Q: What does DFT (r2SCAN) give for the barium mercury tantalum oxide Ba<sub>3</sub>HgTa<sub>2</sub>O<sub>9</sub> [P-3m1, #164]?
A: The magnetic moment per atom is 0.0 μB/atom.

Task: estimate the DFT (r2SCAN) result for Mo<sub>3</sub>C<sub>2</sub>H [Immm, #71].
Answer: mass density 8.79 g cm⁻³, E<sub>coh</sub> 5.77 eV per atom and density of states at the Fermi level 0.429 per eV per atom